formula, space group, system, method, magnetic moment [μB/atom], experiment
ilmenite-type CoTiO3, -, -, PBE0, 0.60, -
L10 FePt(110) surface, -, thickness t = 11.4 Å, LDA (VWN), 1.64, -
PtNi3, "C2/m, no. 12", -, DFT (LDA), 0.58, Ni0.75Pt0.25 (alloy): saturation moment per atom = 0.44 μB
SrTi2B2O7, "R32, no. 155", -, revTPSS, 0.17, -
RhCo4, "Immm, no. 71", -, r²SCAN+rVV10, 1.66, -
NiPt, -, "(110) thin film, thickness ≈ 12 Å, indexed as {100} in the underlying cubic cell, Cu substituted for the outermost Pt", DFT (LDA), 0.43, -
MoFe2B4(001) surface, "Immm, no. 71", thickness t = 6.2 Å, DFT (PBEsol), 0.45, -
Mn3Ge(111) surface, "Pm-3m, no. 221", thickness t = 4.1 Å, DFT (PBE), 0.70, -